LuCuB₅O₁₀ (Ibam, no. 72) / DFT-HSE06 / theoretical energy band gap: 4.4 eV
Ta₂CSb₂ (R3̄m, no. 166) / r²SCAN+rVV10 / EFG Vzz (Ta): -1.71 ×10²¹ V/m² / ηQ(Ta): 0.00 / magnitude of e²qQ/h at the Ta site: 131 MHz / highest NQR transition frequency for Ta: 28.1 MHz / EFG Vzz (C): 0.00 ×10²¹ V/m² / EFG Vzz (Sb): -33.1 ×10²¹ V/m²
YZrCo₂Zn (Imm2, no. 44) / DFT-r2SCAN / average volume per atom: 17 Å^3/atom
LaZn3As3 (P63/m) / r²SCAN+rVV10 / occupied As 4s band center relative to the valence band maximum: -11.09 eV / arsenic 4p occupation number per atom: 4.4 / occupied As 4p band center relative to the valence band maximum: -2.84 eV
Y₂Rh₂Al₃ (C2/m, no. 12) / DFT-r2SCAN (remark: metallic, and in good metals electrons carry most of the heat) / ratio of bulk modulus to shear modulus: 2.22 / longitudinal elastic wave velocity (vl): 5.41 km/s / shear wave velocity: 2.87 km/s / average acoustic velocity: 3.21 km/s / θD: 358 K / minimum lattice thermal conductivity: 0.87 W/(m K)
ScMo5 (Cmmm) / DFT-r2SCAN / EFG Vzz (Sc): 1.11 ×10²¹ V/m² / ηQ(Sc): 0.45 / magnitude of e²qQ/h at the Sc site: 5.91 MHz / highest NQR transition frequency for Sc: 1.24 MHz
Li₂PaI₈ (C2/m, no. 12) / r²SCAN+rVV10 / EFG Vzz (Li): -0.13 ×10²¹ V/m² / ηQ(Li): 0.59 / magnitude of e²qQ/h at the Li site: 0.129 MHz / highest NQR transition frequency for Li: 0.068 MHz
C₁₇H₁₅ClO₅ (P1̄, no. 2) / r²SCAN+rVV10 / electron mass 5° off the a-axis: 2.6 m_0 / electron m* at 10° relative to [011]: 5.3 m_0
BaBiGaO₄ (P2₁/m, no. 11) / DFT-HSE06 / theoretical minimum direct band gap: 4.15 eV / bandgap calculated with spin–orbit coupling (SOC): 3.98 eV / theoretical smallest direct gap including spin–orbit coupling (SOC): 4.01 eV
HfPtSi (Pnma, no. 62) / DFT-r2SCAN / C11: 318 GPa / C12: 149 GPa / C13: 133 GPa / C22: 312 GPa / C23: 141 GPa / C33: 381 GPa
K₂InP₂S₇ (C2/m, no. 12) / r²SCAN+rVV10 / magnitude of e²qQ/h at the In site: 127 MHz / highest NQR transition frequency for In: 20.9 MHz
LaRhHg (Cmcm) / DFT-r2SCAN / CIELAB lightness L*: 78 / CIELAB a* (+ red, − green): 2 / color parameter b*: 5 / chroma C*: 5
Cs₂CrS₄ (Pnma, no. 62) / r²SCAN+rVV10 / distance to the convex hull: 61 meV atom⁻¹ / energy of cohesion: 3.57 eV/atom / density: 3.44 g cm⁻³
K₃H₅P₄O₁₄ (C2/c, no. 15) / r²SCAN shifted to the HSE06 gap / long-wavelength limit of the optical refractive index n∞: 1.52 / electronic part of the relative permittivity (εel): 2.30 / refractive index at a wavelength of 589 nm: 1.52 / long-wavelength birefringence: 0.026 / birefringence (λ = 589 nm): 0.027 / Vd: 87
ScTiZn₂ (P4/mmm, no. 123) / DFT-r2SCAN / shortest Sc–Zn bond length: 2.80 Å / shortest Ti–Zn bond length: 2.80 Å
PdPtCl₆ (C2/m, no. 12) / r²SCAN+rVV10 / hole density-of-states effective mass: 3.9 m_0 / effective density of states at the valence band edge at 300 K: 1.9e+20 cm⁻³ / VB1–VB2 splitting: 0.42 eV
USn₂S₅ (C2/c, no. 15) / r²SCAN+rVV10 / uranium 6d occupation number per atom: 2.8 / uranium 5f occupation number per atom: 2.7 / occupied U 5f band center relative to the valence band maximum: -1.60 eV / tin 5s occupation number per atom: 1.8 / occupied Sn 5s band center relative to the valence band maximum: -5.27 eV / tin 5p occupation number per atom: 1.6
CuSnF6 (P-1) / r²SCAN shifted to the HSE06 gap / photon energy at which the direct absorption coefficient reaches 1 μm⁻¹: 4.67 eV / theoretical absorption threshold measured from the band-gap energy: 0.01 eV / photon energy at which the direct absorption coefficient reaches 10 μm⁻¹: 4.71 eV / direct-transition absorption coefficient α(589 nm): 0.00 per μm / ideal PCE at 0.5 μm absorber thickness (direct transitions only): 0.0 %
FeNi₄Rh (P6/mmm, no. 191) / DFT-r2SCAN / product of resistivity and electron mean free path along the least favourable axis: 11.8 ×10⁻¹⁶ Ω m² / charge-current spin polarization Pj: 21 %
CsAg5Cl8 (P-1) / r²SCAN+rVV10 / avg. Bader vol. (Cs): 37.0 Å³ / avg. Bader vol. (Ag): 17.9 Å³ / avg. Bader vol. (Cl): 26.7 Å³
Nb2MoRh (P4/mmm) / DFT-r2SCAN / mean atoms-in-molecules (AIM) charge on Nb: 0.92 e / mean atoms-in-molecules (AIM) charge on Mo: -0.49 e / mean atoms-in-molecules (AIM) charge on Rh: -1.36 e
RaAgTeF (P4/nmm, no. 129) / r²SCAN+rVV10 shifted to the HSE06 gap / long-wavelength limit of the optical refractive index n∞: 2.44 / electronic part of the relative permittivity (εel): 5.95 / refractive index at a wavelength of 589 nm: 2.67 / long-wavelength birefringence: 0.103 / birefringence (λ = 589 nm): 0.198 / photon energy at which the direct absorption coefficient reaches 1 μm⁻¹: 2.26 eV
V2Ni (P42/mnm) / DFT-r2SCAN / average volume per atom: 12 Å^3/atom
ordered Cs₁.₅Rb₀.₅MgPb (Pm, no. 6) / DFT-r2SCAN / ΔEf: -0.2 eV/atom
Y₂NbMnSi₂ (P4̄m2, no. 115) / DFT-r2SCAN / absorption cross section per unit volume of a small sphere in water from 400 to 700 nm: 14 μm²/μm³ / absorption cross section per unit volume of a small sphere in water from 700 to 1350 nm: 6.2 μm²/μm³
FrLi₂H₃ (Cmcm, no. 63) / DFT-r2SCAN / distance to the convex hull: 31 meV atom⁻¹ / density: 3.49 g cm⁻³ / formation enthalpy with spin-orbit coupling: -0.345 eV/atom
C₈H₈OS₂ (P1̄, no. 2) / r²SCAN+rVV10 / mh at 21° to [001]: 3.7 m_0 / effective mass of holes at an angle of 23° to [011̄]: 4.3 m_0 / hole effective mass mh* at 12° from the (100) normal: 8.3 m_0
Mg4Pd5Bi (P4/mmm) / DFT-r2SCAN / ΔEf: -0.6 eV/atom
Cr2S3 (P-31c) / DFT-r2SCAN / magnetic moment: 0.3 μ_B/atom
TiNbMo₄ (Cmmm, no. 65) / DFT-r2SCAN / bulk modulus K: 222 GPa
ZrNiAs (P6̄m2, no. 187) / DFT-r2SCAN / zirconium 4d occupation number per atom: 3.1 / normalized first moment of the occupied Zr 4d projected density of states about EF: -2.63 eV / nickel 3d occupation number per atom: 8.8 / normalized first moment of the occupied Ni 3d projected density of states about EF: -2.30 eV / arsenic 4s occupation number per atom: 1.5 / normalized first moment of the occupied As 4s projected density of states about EF: -12.41 eV
Mg2RhPt (P4/mmm) / DFT-r2SCAN / energy width ΔE of the hyperbolic window: 0.00 eV / absorptive part ε2 of the interband dielectric function averaged from 800 to 2500 nm: 31